Simulation summary

According to HSE06-D3//r²SCAN+rVV10, NH3 on 1 ML OH-capped Si(111) (one OH atop each top Si) (not dissociated, surface concentration 0.87E14 cm-2) (remark: not checked against measurements; an idealized termination) has an adsorption energy (negative if bound) of -0.73 eV.
At the r²SCAN+rVV10 level, polar orthorhombic (Pca21) HfO2 with Gd on 6.25% of the cation sites, Sc on 6.25% of the cation sites and compensating vacancies on 3.12% of the O sites (stress-free, one quasi-random Hf28Gd2Sc2O62 cell, single domain, axis 1 the long one and 3 along the polarization as counted from fluorite) (remark: not checked against measurements) shows an elastic constant C44 of 83 GPa, an elastic constant C55 of 79 GPa and an elastic constant C66 of 112 GPa.
At the ωB97X-D3(BJ) level, gaseous BH2Br (name: bromoborane) shows a B–H distance (center to ligand) of 1.188 Å, a R_B–Br of 1.895 Å, a Br–B–H angle of 118 deg and a θ(H–B–H) of 124 deg.
According to HSE06-D3(BJ)//r²SCAN+rVV10, the reaction O-H* + WF6 → O-WF5* + HF at a full inhibitor layer of bis(dimethylamino)dimethylsilane (bound by SiMe2(NMe2)2 + H* → SiC4H12N* + C2H7N; 2.1 per nm²) on a-SiO2 with a surface OH coverage of 4.1 per nm² (surface cell area 1.45 nm²) (remark: not checked against measurements; one patch of a glass that a learned potential made; the slab has a lower form) has an energy of the transition state with respect to the separated reactants of 0.91 eV, an energy barrier with respect to the adsorbed state of 1.37 eV, a transition-state energy difference between the inhibited and uninhibited surfaces (inhibited − uninhibited, each at its best site) of 0.83 eV, a ΔE, separated reactants → adsorbed products of 0.29 eV and a reaction energy between isolated reactants and isolated products of 0.33 eV.
According to DFT (r2SCAN), an O atom (bonded to 3 In and 1 Ga; 2.90 Å from the defect) at an O vacancy holding one H (charge -1; as H on metal; the missing O was bonded to 1 In, 2 Ga and 1 Zn; nearest metals Ga at 1.8 Å, Ga at 2.1 Å, In at 2.3 Å, Zn at 2.4 Å and In at 3.7 Å) in a-InGaZnO4 (remark: such values missed their lab check; a learned potential made the glass; metals trap two of the electrons, and in HSE06 such forms are almost never as stable as charge +1) has an electric quadrupole coupling constant C_Q of the O-17 nucleus of -3.72 MHz and an electric field gradient asymmetry parameter of 0.54.
According to rev-vdW-DF2, CH3NHC adspecies on the Si termination of CoSi2(111) has a net Bader charge of the adsorbate of -0.57 e, a work-function difference between the surface with and without the adsorbate, one adsorbate per 1.12 nm² of -1.14 eV and a wavenumber of the stiffest harmonic adsorbate mode of 3387 cm⁻¹.
At the harmonic transition-state theory on rev-vdW-DF2 level, the reaction AlH3(N(CH3)3)* → AlH3* + N(CH3)3* on Al/Ni-terminated NiAl(110) precovered with 12.8 Al per nm² (supercell area of 0.94 nm²) (remark: this method missed its lab check on clean surfaces' barriers; only an estimate, as no saddle converged; may be too fast, as any rise to the separated fragments isn't counted) shows a log10 kf(200 °C) in s⁻¹ of 8.7, a log10 kf(300 °C) in s⁻¹ of 9.7, a log10 kf(400 °C) in s⁻¹ of 10.4 and a log10 of the reactive sticking coefficient at 300 °C of 0.0.
At the harmonic transition-state theory on RPBE//rev-vdW-DF2 level, the formation of AlF2* and N(CH3)2* from Al(N(CH3)2)F2* on the Al3Ta(110) surface terminated by aluminum shows a log10 kf(200 °C) in s⁻¹ of 2.2, a log10 kf(300 °C) in s⁻¹ of 4.1, a log10 kf(400 °C) in s⁻¹ of 5.5, a lg(k_rev/s⁻¹) at 300 °C, site-normalised, unit coverages of 9.2 and a log10 of the reactive sticking coefficient at 300 °C of -0.1.